First-principles data

Task: estimate the hybrid DFT (HSE06) result for CaBa2B2Se5S (P1).
Answer: average Se nearest-neighbor distance 1.946 Å

Q: What does DFT (r2SCAN) give for SrAs2Se3S (P1)?
A: The average Se nearest-neighbor distance is 2.412 Å.

Q: What does hybrid DFT (HSE06) give for K2Y2Si2SeS7 (P1)?
A: The average Se nearest-neighbor distance is 2.254 Å.

Q: What does DFT (r2SCAN) give for BaScCuTe2Se (Cmc21)?
A: The average Se nearest-neighbor distance is 2.420 Å.

Q: What does DFT-PBEsol give for BaGe3TeSe3 (Cm)?
A: The average Se nearest-neighbor distance is 2.544 Å and the average Te nearest-neighbor distance is 2.654 Å.

Task: estimate the DFT-PBEsol result for Au4C6Se5S (P1).
Answer: average Se nearest-neighbor distance 1.927 Å

Task: estimate the r²SCAN+D3(BJ) result for Ba4TeSe3S4 (Cm).
Answer: average Se nearest-neighbor distance 2.273 Å and average Te nearest-neighbor distance 2.506 Å